DFT results

crystal & space group & functional & mean distance from Ni to its 10 nearest neighbours [Å] & mean distance from Pd to its 10 nearest neighbours [Å] \\
\hline
CoNiPd2Ge2Si2 & Pm & DFT-PBE & 2.663 & 2.650 \\